{"formula": "radium manganese nitride (RaMnN3)", "sg": "Cmcm", "case": "neutral V(Ra), calculated in a cell of 30 atoms", "xc": "DFT-PBEsol", "density of states within about 0.4 eV of the Fermi energy [states/eV per atom]": 0.406}